Computed values

At the DFT (r2SCAN) level, orthorhombic B2 In1 Y2 [Cmmm] shows a formation energy of -0.6 eV per atom.
According to DFT (r2SCAN), rhombohedral Ga1 O3 Sc1 [R-3] has a formation energy of -2.9 eV per atom.